{"compound": "amorphous ZrO2", "system": "reaction Zr-O + H2S → Zr-SH + H-O of one molecule with one Zr-O bond, at one 1.96 Å bond picked for a low product, with the attacked Zr bonded to 6 O, and the leaving O to 2 Zr at an angle of 146° to the bond, in the product", "method": "r2SCAN+rVV10", "remark": "a learned potential made the glass; other bonds change too", "Zr–O distance for the scissile bond (attacked to departing atom) [Å]": 2.56, "d(Zr–S) between the attacked atom and the S from the molecule [Å]": 2.66, "distance between the S of the molecule and the transferred H [Å]": 2.62, "distance between the leaving O and the transferred H [Å]": 0.99}
{"compound": "a single Mo adatom on Pt(111) under 1.5% of biaxial tension", "method": "GGA-PBEsol", "nearest-neighbor Pt distance at the lowest-energy site [Å]": 2.32, "adatom height at the lowest-energy site, relative to the outermost atom of the clean surface [Å]": 1.46, "net atomic charge from Bader analysis at the most stable site [e]": 0.98, "abs(μ_spin) on the adatom (Hirshfeld, lowest site) [μ_B]": 0.00, "energy of the hcp hollow relative to the fcc hollow [eV]": 0.114}
{"compound": "amorphous SiO2 with 4.1 OH per nm²", "system": "band of the torsion of OH bonded to Si (one mode per cell) at the reacting site before the step O-H* + SiMe3(OEt) → O-SiMe2(OEt)* + CH4, 1.5 nm² cell", "method": "GGA-PBEsol", "remark": "such values missed their lab check in r2SCAN+rVV10; one small patch, and a learned potential made the glass; less sure, as it couples to atoms that were held", "harmonic normal-mode frequency [1/cm]": 566}
{"compound": "C2H6 adsorbed on single-layer WS2 without a substrate", "system": "coverage 0.72 × 10¹⁴ cm⁻², molecular state", "method": "rev-vdW-DF2//r2SCAN+rVV10", "remark": "not checked against measurements", "energy of adsorption, negative when adsorption is favorable [eV]": -0.19}
{"compound": "ordered Hf0.5Zr0.5O2", "space_group": "Pc", "system": "Al–Ga defect pair (AlZr–GaHf), polar orthorhombic phase, Hf and Zr in alternate (001) planes, charge -1, spin 1/2, about C1 symmetry, nucleus: Zr with 7 O at 2.01 to 2.42 Å, 2.42 Å from the atom with the most spin", "method": "PBEsol on HSE06 geometries", "remark": "this charge is never the stable one; the isotropic part is numerically unsure by about 3 MHz; the isotropic part lacks core polarization", "⁹¹Zr isotropic hyperfine coupling constant [MHz]": 6.39}
{"compound": "grain-boundary diffusion of Cu in the fcc Rh Σ5 (001) twist boundary", "method": "RPBE", "remark": "the same calculation in r2SCAN missed its lab check; may depend on the cell's width", "E_seg relative to the most stable bulk Rh site (negative = bound) [eV]": -0.20}
{"compound": "Cd-doped γ-InSe (space group R3m), 2% Cd on the In sublattice, 3.4×10²⁰ cm⁻³", "system": "bulk layered crystal, periodic array of neutral dopants, site beside 3 Se and 1 In (in its layer's upper half, along z), at the undoped r2SCAN+rVV10 lattice, a competing form, moved to the site beside 3 Se and 1 In (in its layer's lower half, along z), site symmetry 3m", "method": "r2SCAN+rVV10", "remark": "not checked against measurements", "total-energy difference from the preferred dopant configuration with site point group 3m [eV]": 0.00, "average Cd nearest-neighbor distance [Å]": 2.686, "shortest bond length around Cd [Å]": 2.666, "d_max(Cd–NN) [Å]": 2.747, "displacement Δr of Cd relative to the host lattice site [Å]": 0.08}
{"compound": "pristine (110) facet of In0.5Ga0.5As", "system": "recoil ejection of In from the surface, θ = 25° from the outward normal, φ random over open azimuths, In with 3 In-As surface bonds sitting 0.71 Å beneath the highest atom, 1.46 nm² cell, T = 0 K", "method": "RPBE on r2SCAN geometries", "remark": "not checked against measurements", "rigid dissociation energy for loss of neutral In (no atoms relaxed) [eV]": 4.43}
{"compound": "V_N near the interface of coherently strained Al0.5Ga0.5N on GaN(0001)", "system": "4.2 Å inside GaN from its Ga-polar (0001) interface with Al0.5Ga0.5N (interface 1), bonded to 4 Ga", "method": "HSE", "remark": "one site in one model", "net spin moment of the cell at charge +2 [μ_B]": 1, "R_min(Ga-Ga) across the vacancy (charge +2) [Å]": 3.51, "Hirshfeld spin population of the most spin-polarized atom, Ga, charge state +2 [μ_B]": 0.15}
{"compound": "ferroelectric orthorhombic HfO2", "system": "Ti–H defect pair (Ti(Hf)–H(i)), charge +2, spin 1/2, about C1 symmetry, nucleus: Hf with 7 O at 2.11 to 2.22 Å, 2.16 Å from the atom with the most spin", "method": "DD-PBE0 on HSE06 geometries", "remark": "the electron may be partly the host's own", "atomic spin population (Voronoi partitioning) [electrons]": -0.006}
{"compound": "the reaction Ru(EtCp)(dmpd)* → Ru(dmpd)* + (EtCp)* on Ru(0001) precovered with 1.3 dmpd per nm²", "system": "1.59 nm² cell, dmpd: 2,4-dimethylpentadienyl", "method": "rev-vdW-DF2", "remark": "this method missed its lab check on clean surfaces' barriers; the path may rise further; a lower path may have been missed; only an estimate, as no saddle converged", "energy barrier for the surface reaction from the adsorbed initial state [eV]": 2.12, "E_a,app (from the gas-phase reactant) [eV]": 0.95}
{"compound": "β-phase Si3N4 (0001) surface functionalized with NH2 at 6.0 groups/nm² and NH at 6.0 groups/nm²", "system": "etch step (*N)2(*NH)SiCl + H2O(g) → (*N)2(*NH)Si(OH) + HCl(g) (H2O replacing Cl), cell area 1.50 nm²", "method": "HSE06-D3(BJ)//r2SCAN+rVV10 with a CCSD(T) cluster correction", "remark": "not checked against measurements; a better way to the gas may need less", "desorption energy E_des of the volatile product [eV]": 0.13}
{"compound": "isolated Sb adatom at the B-type step (triangular microfacet) on Ir(111)", "method": "r2SCAN+rVV10", "remark": "not checked against measurements; the program warned about an electronic state", "adsorption energy of the adatom attached to the step from the lower terrace, free-atom reference (negative = bound) [eV]": -5.476}
{"compound": "gas-phase protolysis Rh(C2H4)2(acac) + HI → Rh(C2H4)2I + Hacac", "system": "Hacac: acetylacetone (enol), acac: acetylacetonate", "method": "PBE0-D3(BJ) on a saddle from the learned potential OrbMol-v2", "remark": "not checked against measurements; DFT didn't confirm this saddle", "E_el(TS) − ΣE_el(isolated reactants) for the singlet path [kJ/mol]": 3.5}
{"compound": "zinc-blende ZnS(110), with one H2S for each top Zn, a third of them split into SH and H", "system": "band of the antisymmetric C-H stretch of CH3 bonded to Si (6 modes per cell) at the reacting site after the step S-H* + SiMe3(NMe2) → S-SiMe3* + HNMe2, 1.2 nm² cell", "method": "r2SCAN+rVV10", "remark": "the product may have lower forms", "intensity-weighted harmonic frequency ΣI_iω_i/ΣI_i [1/cm]": 3102, "fundamental frequency in the Morse oscillator model [1/cm]": 2974, "ν̃_harm with H replaced by ²H [1/cm]": 2294}
{"compound": "B-Nb2O5", "system": "Ag-for-Nb substitution (AgNb)", "method": "r2SCAN with HSE06 band edges", "remark": "less sure for a partly filled d or f shell; the host's gap is unsure", "ε(5+/3+) − E_v [eV]": 1.18, "E_c − ε(5+/3+) [eV]": 2.88, "ε(3+/-) − E_v [eV]": 1.47, "E_c − ε(3+/-) [eV]": 2.59, "ε(-/2-) − E_v [eV]": 1.53, "E_c − ε(-/2-) [eV]": 2.53}
{"compound": "Ga-Zn-O in the amorphous phase (Ga:Zn at. ratio 1:1)", "system": "O atom (bonded to 3 Ga; 3.01 Å from the defect) at interstitial H (charge -1; as a hydroxyl; nearest metals Zn at 2.6 Å, Ga at 2.6 Å, Zn at 2.7 Å, Zn at 2.8 Å and Ga at 2.9 Å)", "method": "r²SCAN", "remark": "not checked against measurements; a learned potential made the glass; metals trap two of the electrons; without the cell's charged background, about 0.2 eV higher per unit of positive charge; with the core hole its sign may differ", "initial-state O 1s binding energy relative to the average for oxygen in the defect-free film [eV]": -0.21, "initial-state oxygen 1s core-electron binding energy minus that of the same atom without the defect [eV]": -0.25}
{"compound": "Cl adsorbed on clean GaN(10-10), coverage 2.0 nm⁻²", "system": "reaction Cl(g) → Cl(surface), 0.99 nm² supercell", "method": "rev-vdW-DF2//r2SCAN+rVV10", "remark": "not checked against measurements", "average reaction energy from zero to this coverage [eV]": -2.78}
{"compound": "rutile SnO2", "space_group": "P42/mnm", "system": "N on O's site next to N on O's site, charge +1, spin 1/2, about C1 symmetry, nucleus: O with 3 Sn at 2.04 to 2.10 Å, 2.68 Å from the atom with the most spin", "method": "DD-PBE0 on HSE06 geometries", "remark": "this charge is never the stable one", "isotropic part of the ¹⁷O hyperfine tensor [MHz]": 5.02, "¹⁷O dipolar hyperfine coupling T (A∥ = a_iso + 2T) [MHz]": -7.06, "¹⁷O quadrupolar coupling constant C_Q [MHz]": 6.45, "atomic spin population (Voronoi partitioning) [electrons]": 0.036}
{"compound": "a shorted capacitor of polar (Pca21) Hf0.5Zr0.5O2 (111) between Pt(111) electrodes", "system": "6 cation planes thick, ordered alloy, fcc Pt strained to fit the film, abrupt single-domain model, polarization counted from cubic fluorite, with La in place of all the outermost cations and 1/2 O removed for each outermost cation at its top interface, at the bottom electrode", "method": "RPBE on r2SCAN+rVV10 geometries", "remark": "the same calculation in r2SCAN+rVV10 missed its lab check; an electrode reconstructed; includes any change in the interface's bonding", "n-type Schottky barrier for P away from the electrode relative to P toward it [eV]": 0.10}
{"compound": "amorphous multicomponent oxide with In, Ga and Zn cations in a mole ratio of 2:3:1", "system": "O atom (bonded to 2 In and 1 Ga at 1.79 to 2.11 Å), non-defective cell, melt-quench realization 8", "method": "r2SCAN with semicore states", "remark": "such values missed their lab check; a learned potential made the glass", "¹⁷O QCC (C_Q) [MHz]": 5.69}
{"compound": "Cd-alloyed SrZrO3 perovskite with 1 Cd on the Sr sublattice per 8 formula units", "system": "σ = 0, SG Pm, a_pc ≤ b_pc ≤ c_pc, single-domain, T = 0 K, constant strain", "method": "GGA-PBEsol", "remark": "the same calculation in r2SCAN+rVV10 missed its lab check; the cell is polar, so this may be a frozen ferroelectric's response", "avg. static dielectric constant κ": 38.0, "zero-frequency relative permittivity along a": 39.3, "static dielectric tensor component ε_bb": 36.3, "static permittivity ε_c": 38.2}
{"compound": "amorphous multicomponent oxide with In, Ga and Zn cations in a mole ratio of 3:2:1", "system": "Zn atom (with a share of the trapped electrons; neighbours O at 2.02, 2.06 and 2.10 Å; nearest metal Ga at 2.71 Å; 1.48 Å from the defect) at an O vacancy (charge 0; the missing O was bonded to 2 In, 1 Ga and 1 Zn; nearest metals Zn at 1.5 Å, Ga at 1.7 Å, In at 2.2 Å, In at 2.7 Å and In at 3.2 Å)", "method": "r²SCAN", "remark": "not checked against measurements; a learned potential made the glass; with the core hole its sign may differ", "initial-state Zn 1s binding energy relative to the average for zinc in the defect-free film [eV]": 1.05, "initial-state zinc 1s core-electron binding energy minus that of the same atom without the defect [eV]": 0.91}
{"compound": "alpha-Al2O3", "space_group": "R-3c", "system": "Ge–N defect pair (GeAl–NO), minimum-energy configuration at every charge state", "method": "r²SCAN", "remark": "not checked against measurements", "relaxation volume of the defect with charge 0 [Å^3]": 3.4, "dE_f/dε for biaxial strain in the (001) plane, tension positive, q = 0 [meV/%]": -97, "dE_f/dε for uniaxial stress ∥ [100] (ε > 0 in tension, q = 0, min. over orientations) [meV/%]": -43, "highest slope of formation energy vs. tensile strain among defect orientations, uniaxial stress along [100], charge 0 [meV/%]": -24}
{"compound": "reaction [HfF4(H2O)4] + F⁻ ⇌ [HfF5(H2O)2]⁻ + 2 H2O in aqueous solution", "method": "r2SCAN-D4/SMD//B3LYP-D4 with 12 explicit outer waters", "remark": "the same calculation in ωB97M-V/SMD missed its lab check; the method's mean absolute error on like measurements is 2.9 log units", "log K for binding at 25 °C": 5.1}
{"compound": "ZnSe", "system": "Co-for-Zn substitution (CoZn), minimum-energy configuration at every charge state", "method": "HSE", "remark": "not checked against measurements", "hydrostatic strain-induced shift in formation energy for charge state q = 0 at ΔV/V = -1.5% [meV]": -6, "hydrostatic strain-induced shift in formation energy for charge state q = 0 at ΔV/V = +1.5% [meV]": 5, "change in defect formation energy at -2% biaxial strain in the (001) plane for charge state 0 [meV]": -8, "change in defect formation energy at +2% biaxial strain in the (001) plane for charge state 0 [meV]": 5, "strain-induced shift in formation energy for charge state q = 0, uniaxial stress along [110], ε = -1% [meV]": -2, "strain-induced shift in formation energy for charge state q = 0, uniaxial stress along [110], ε = +1% [meV]": 1}
{"compound": "AlN", "system": "Ga–Li defect pair (GaAl–LiAl), charge -1, spin 1/2, about Cs symmetry, nucleus: Ga with 4 N at 1.92 to 1.97 Å, part of the defect, 1.93 Å from the atom with the most spin", "method": "r2SCAN on HSE06 geometries", "remark": "the isotropic part lacks core polarization; in a test radical the isotropic part was over 25% off the all-electron value", "⁶⁹Ga isotropic hyperfine coupling [MHz]": -88.7, "⁶⁹Ga anisotropic hyperfine parameter b (A∥ = a + 2b) [MHz]": -0.47}
{"compound": "the reaction MoOCl4* → MoCl4* + O* on Si-terminated Mo3Si(110) precovered with 17.7 Mo per nm²", "system": "1.35 nm² cell", "method": "rev-vdW-DF2", "remark": "this method missed its lab check on clean surfaces' barriers; an adsorbed state may be short-lived; it may split as it lands; the saddle has no imaginary mode on a rigid slab; a reactant or product has no intact minimum", "energy barrier for the surface reaction from the adsorbed initial state [eV]": 0.18}
{"compound": "homogeneous gas reaction in which WH2F4 and SiH4 swap ligands to yield WH3F3 and SiH3F", "method": "ωB97X-D3(BJ)", "W-H bond length in the first product (bond formed by the reaction) [Å]": 1.72, "Mayer bond order of the new W-H bond in the first product": 0.82, "Hirshfeld charge of W in the first product [e]": 0.69, "length of the new silicon–fluorine bond in the second reaction product [Å]": 1.61, "MBO(Si–F) for the new bond in the second product": 1.06, "Hirshfeld charge of the silicon atom in the second product [e]": 0.43}
{"compound": "SiC", "space_group": "P63mc", "system": "6H phase, sheared along [-12-10] on (10-10), remaining stresses zero", "method": "GGA-PBEsol", "remark": "not checked against measurements", "engineering shear strain at peak shear stress [%]": 28}
{"compound": "homogeneous gas reaction in which TiF4 and SiCl(CH3)3 swap ligands to yield TiClF3 and SiF(CH3)3", "method": "r2SCAN-D4//ωB97X-D3(BJ)", "remark": "not checked against measurements", "molar reaction enthalpy Δ_rH at T = 298 K [kJ/mol]": -13.9}
{"compound": "OH-terminated amorphous InGaZnO4 (6.9 OH nm⁻²)", "system": "band of the rock of CH3 bonded to C (mixed with the C-C stretch of CH3 bonded to C; the 3rd highest in wavenumber of 3 such; 2 modes per cell) at the reacting site after the step O-AlMe(OiPr)* + H2O → O-Al(OH)(OiPr)* + CH4 (earlier: AlMe2(OiPr) monomer binds at O-H and loses Me as CH4), 1.2 nm² surface cell", "method": "r2SCAN+rVV10", "remark": "such values missed their lab check in r2SCAN+rVV10; one small patch, and a learned potential made the glass; the product may have lower forms", "ω_harm (lowest mode of the band) [1/cm]": 931, "max. harmonic freq. in the band [1/cm]": 944}